With r²SCAN, we obtain for Co2Ge3Te (space group P21/c) a density of 7.40 g/cm³, an energy above competing phases of 101 meV/atom, a cohesive energy of 3.90 eV/atom and a states at Fermi level of 0.19 per eV per atom.

With r²SCAN, we obtain for monoclinic NbMoO4 (space group P2/c, no. 13) a density of 6.02 g/cm³ and a cohesive energy of 6.35 eV/atom.

With r²SCAN, we obtain for cubic Ag3VSe4 (space group P-43m, no. 215) a density of 4.90 g/cm³, an energy above competing phases of 6 meV/atom and a cohesive energy of 3.31 eV/atom.

Calculations on tetragonal Sr2TaO4 (space group I4/mmm, no. 139) with r²SCAN yield a density of 6.85 g/cm³, an energy above competing phases of 88 meV/atom, a cohesive energy of 6.34 eV/atom and a states at Fermi level of 0.26 per eV per atom.

With r²SCAN+rVV10, we obtain for triclinic ZrAs2O5 (space group P-1, no. 2) a density of 4.71 g/cm³, an energy above competing phases of 43 meV/atom and a cohesive energy of 5.49 eV/atom.

With r²SCAN, we obtain for hexagonal Zr5RuSb3 (space group P63/mcm, no. 193) a density of 7.98 g/cm³, an energy above competing phases of 82 meV/atom, a cohesive energy of 5.43 eV/atom and a states at Fermi level of 0.94 per eV per atom.

Calculations on monoclinic Li2Pt8Cu5 (space group P2/m, no. 10) with r²SCAN yield a density of 15.26 g/cm³, an energy above competing phases of 36 meV/atom, a cohesive energy of 4.83 eV/atom and a states at Fermi level of 0.42 per eV per atom.

With r²SCAN, we obtain for orthorhombic CaNd2Ga2O7 (space group Cmc21, no. 36) a density of 6.55 g/cm³.